Simulation summary

MnCo3Ru2 (Amm2) was studied in r²SCAN (remark: doubtful: it includes the strain energy of another functional's geometry), where its energy of mixing ΔE_mix (reference states: MnRu5 and MnCo5, both in space group Amm2) equals 178.3 meV atom⁻¹.